DFT results

## CrMnFe [P3m1]
r2SCAN meta-GGA results
magnetisation μ0M: 1.15 T
spin polarization at the Fermi level: 0.0 %

## FeCo2Pt6 [Fmmm]
r2SCAN meta-GGA results
magnetisation μ0M: 0.84 T
spin polarization at the Fermi level: -26 %

## Li2YbPuF8 [I-4]
r2SCAN meta-GGA results
magnetisation μ0M: 0.31 T
spin polarization at the Fermi level: 100 %

## Sc2Co3Cu [R-3m]
r2SCAN meta-GGA results
magnetisation μ0M: 0.47 T
spin polarization at the Fermi level: 2 %

## Mn3Bi2Se2 [C2/m]
r2SCAN meta-GGA results
magnetisation μ0M: 0.78 T
spin polarization at the Fermi level: 75 %

## Sc6MnGa2 [P-62m]
r2SCAN meta-GGA results
magnetisation μ0M: 0.020 T
spin polarization at the Fermi level: -62 %

## CsPuSnCl6 [C2]
r2SCAN+rVV10 results
magnetisation μ0M: 0.18 T

## CsRb2UF6 [R3]
r2SCAN+U results
magnetisation μ0M: 0.14 T

## Ti2VMo2 [R-3m]
r2SCAN meta-GGA results
magnetisation μ0M: 0.094 T
spin polarization at the Fermi level: 0.0 %

## La10Bi3Sb3 [P-62m]
r2SCAN+rVV10 results
magnetisation μ0M: 0.069 T
spin polarization at the Fermi level: 2 %

## ZrNiSiP [P4/nmm]
r2SCAN meta-GGA results
magnetisation μ0M: 0.065 T
spin polarization at the Fermi level: -69 %

## CuAlF6 [R-3]
r2SCAN meta-GGA results
magnetisation μ0M: 0.27 T

## Ba3Fe2InO9 [P-3m1]
r2SCAN+U results
magnetisation μ0M: 0.42 T
spin polarization at the Fermi level: 59 %

## Ba2VS4 [P2_1/m]
r2SCAN+rVV10 results
magnetisation μ0M: 0.062 T

## Ca2MnPd9 [P4/mmm]
r2SCAN meta-GGA results
magnetisation μ0M: 0.31 T
spin polarization at the Fermi level: -23 %

## BaLaBiFeO6 [Cm]
r2SCAN+U results
magnetisation μ0M: 0.34 T
spin polarization at the Fermi level: -39 %

## HfMnCo [Imma]
r2SCAN meta-GGA results
magnetisation μ0M: 0.94 T
spin polarization at the Fermi level: -20 %

## CoFeAlO4 [P4_1]
r2SCAN+U results
magnetisation μ0M: 0.33 T
observed: CoFeAlO4 (spinel, Fd-3m): saturation moment per atom 0.133 μB (0 K)

## LiO2 [P21/c]
r2SCAN meta-GGA results
magnetisation μ0M: 0.37 T
spin polarization at the Fermi level: -100 %

## WNi4Pt [F-43m]
r2SCAN meta-GGA results
magnetisation μ0M: 0.19 T
spin polarization at the Fermi level: 6 %

## NaV(AsO4)(CO3) [P21]
r2SCAN+U results
magnetisation μ0M: 0.076 T

## Cs2AgNiCl6 [I4/mmm]
r2SCAN+U+rVV10 results
magnetisation μ0M: 0.046 T
spin polarization at the Fermi level: 100 %

## HfZrMn4 [R3m]
r2SCAN meta-GGA results
magnetisation μ0M: 0.53 T
spin polarization at the Fermi level: 23 %

## Ta2SeS3 [P-6m2]
r2SCAN+rVV10 results
magnetisation μ0M: 0.13 T
spin polarization at the Fermi level: -42 %